| Crystal | Case | Functional | Remark | Result |
|---|---|---|---|---|
| bond-breaking step HCOOH* → COOH* + H* on chlorine-precovered iridium (111), 7.8 Cl nm⁻² | 1.03 nm² cell | harmonic transition-state theory on optB88-vdW//rev-vdW-DF2 | the same calculation in rev-vdW-DF2 missed its lab check on clean surfaces' barriers; the layer rearranges into a higher form than its reference, and a lower one may exist; the search may have missed a lower arrangement of the layer | log10 k_f(200 °C) in s⁻¹ 4.5; log10 k_f(300 °C) in s⁻¹ 5.5; log10 k_f(400 °C) in s⁻¹ 6.2; log10 of the backward rate constant in site⁻¹ s⁻¹ at 300 °C and unit coverages 5.0; common logarithm of the reaction probability per surface collision from the gas phase at 300 °C, layer blocking not included -7.2 |
| reaction Zr(CH3CH(CH2)CH3)CpCl2* → ZrCpCl2* + CH3CH(CH2)CH3* on Al-terminated D023-ZrAl3(110) | - | harmonic transition-state theory on RPBE//rev-vdW-DF2 | the barrier may be too low, as DFT didn't follow the whole path | log10 k_f(200 °C) in s⁻¹ 13.0; log10 k_f(300 °C) in s⁻¹ 13.1; log10 k_f(400 °C) in s⁻¹ 13.1; log10 of the backward rate constant in site⁻¹ s⁻¹ at 300 °C and unit coverages 1.0 |